With DFT (r2SCAN), we obtain for a vanadium-for-gallium substitution in beta-Ga2O3 (defect charge +2, Ga site with CN = 4, host d(Ga–O) = 1.84–1.87 Å) a q_Bader(O) averaged over 4 atoms 1.7 Å from the defect center of -1.10 e, a q_Bader(Ga) averaged over 2 atoms 3.1 Å from the defect center of 1.92 e, a q_Bader(O) averaged over 3 atoms 3.3 Å from the defect center of -1.29 e, a q_Bader(Ga) averaged over 3 atoms 3.4 Å from the defect center of 2.00 e and a q_Bader(O) averaged over 3 atoms 3.4 Å from the defect center of -1.29 e.
With r²SCAN on r²SCAN+rVV10 geometries, we obtain for a surface O atom (bonded to 2 Hf, and to Ti of the adsorbate; 0.3 Å above the adsorbate-free surface's top heavy atom; one of 2 alike) beside reacted TiCl4 (split into Cl3Ti (on Hf and O) and Cl (on Hf)) on clean monoclinic HfO2(001) surface (adsorbate coverage of 0.95 per nm²) (remark: the surface is metastable, as it has a lower form; other products may be lower) a ground-state QTAIM charge of O of -1.20 e, a Bader charge on core-ionised O, counting the hole's positive charge of -0.76 e and a spread of the O 1s initial-state shifts across like atoms (highest minus lowest) of 0.17 eV.